DFT results

With r²SCAN, we obtain for strontium dioxide (Immm) a calculated band gap of 2.74 eV. Calculations on LaMoB₄ (Pbam) with r²SCAN yield a shear modulus of 169 GPa and a Young's modulus of 393 GPa. With r²SCAN, we obtain for MnPdHg (Cc) (remark: the magnetic order is undecided) a largest atomic moment of 4.22 μB, a magnetisation of 0.00 T, a size of the spin polarisation at Fermi level of 0.00 % and a lead of parallel spins over the best other order of -4.9 meV per magnetic atom. With r²SCAN, we obtain for Mo₂Zn₃Ge (P4₁32) a formation energy of 0.10 eV/atom.